Calculated properties

compound; space group; method; result
LaAlBr; P3̄m1; r²SCAN+rVV10; energy of formation -1.3 eV per atom
TbPdP; P6₃/mmc; r²SCAN; energy of formation -1.4 eV per atom
Li₄Mg₄Si₃; Immm; r²SCAN; net moment 0.0 μB per atom
Cs₄PtAu₃; P6̄m2; r²SCAN+rVV10; "least plasma energy over polarisations 1.15 eV; share of sunlight that a flat surface absorbs 65 %; plasmonic quality −ε1/ε2 at 1064 nm 1.36; reflectance at 1064 nm 44 %; transmittance of daylight through a film 10 nm thick 82 %; contrast of the reflectance between polarisations at 1064 nm 73 points"